compound & symmetry & case & functional & result \\
\hline
zirconium carbide & No. 225 & Osᵢ migration & r²SCAN & Bader charge of Os (in the lowest state) 0.14 e; magnetic moment of Os (in the lowest state) 0 μB; relaxation volume (in the lowest state) 25.9 Å³; shortest Os-C distance (in the lowest state) 1.95 Å; shortest Os-Zr distance (in the lowest state) 2.24 Å \\
Nb2N & P-31m & interstitial Os & r²SCAN & Bader charge of Os -1.79 e; magnetic moment of Os 0 μB; relaxation volume 19.8 Å³; shortest Os-Nb distance 2.29 Å \\
tantalum carbide & No. 225 & Os-for-C substitution (OsC) & r²SCAN & Bader charge of Os -1.52 e; magnetic moment of Os 0 μB; relaxation volume 15.3 Å³; shortest Os-Ta distance 2.43 Å \\
zirconium disilicide & No. 63 & Os-for-Zr substitution (OsZr) & r²SCAN & Bader charge of Os -1.60 e; magnetic moment of Os 0 μB; relaxation volume -4.3 Å³; shortest Os-Si distance 2.39 Å \\
hafnium nitride & No. 225 & Osᵢ migration & r²SCAN & Bader charge of Os (at the transition state) -0.56 e; magnetic moment of Os (at the transition state) 0 μB; relaxation volume (at the transition state) 28.4 Å³; shortest Os-N distance (at the transition state) 2.02 Å; shortest Os-Hf distance (at the transition state) 2.26 Å \\
HfB2 & P6/mmm & Os on B's site & r²SCAN & Bader charge of Os -1.60 e; magnetic moment of Os 0 μB; relaxation volume 19.1 Å³; shortest Os-B distance 2.01 Å; shortest Os-Hf distance 2.60 Å \\
iridium monosilicide & No. 62 & Os diffusion by exchange with a vacancy, at an Ir lattice site with a paired Ir vacancy, cell axes ordered b < a < c & r²SCAN & Bader charge of Os (at the transition state) -1.22 e; magnetic moment of Os (at the transition state) 0 μB; relaxation volume (at the transition state) 1.5 Å³; shortest Os-Si distance (at the transition state) 2.31 Å; shortest Os-Ir distance (at the transition state) 2.81 Å \\
N₃Ta₄ & No. 139 & interstitial Os atom (Osᵢ), NaCl-derived structure with ordered structural vacancies & r²SCAN & Bader charge of Os -1.51 e; magnetic moment of Os 0 μB; relaxation volume 18.7 Å³; shortest Os-Ta distance 2.32 Å \\